crystal, case, theory, remark, result
"H/Si(110) (1 ML, one H on each top Si)", "F atom (in F2HN, which has no bond to the surface; bonded to N; one of 2 alike) of reacted NF3 (split into F2HN (with H from the slab, with no bond to the surface) and F (on Si)), θ = 0.80 nm⁻²", r2SCAN ΔSCF on r2SCAN+rVV10 geometries, not checked against measurements; other products may be lower, initial-state part of the F 1s shift (relative to F bonded to N in gaseous NF3) -1.21 eV
"hydroxylated MgO(111), with 13.1 bridging OH per nm²", "F atom (bonded to W; one of 6 alike) of intact adsorbed WF6, coverage 1.09 per nm²", r2SCAN ΔSCF on r2SCAN+rVV10 geometries, "not checked against measurements; at best metastable, as a reacted form is lower; a bond of the surface opens", initial-state part of the F 1s shift (relative to F bonded to W in gaseous WF6) -4.96 eV
bare GaN(10-10) surface, "F atom (bonded to N of the surface) of reacted SF6 (split into F3S (on N), F (on N) and 2 × F (on Ga)), θ = 1.01 nm⁻²", r2SCAN ΔSCF on r2SCAN+rVV10 geometries, not checked against measurements; other products may be lower, initial-state part of the F 1s shift (relative to F bonded to S in gaseous SF6) -1.10 eV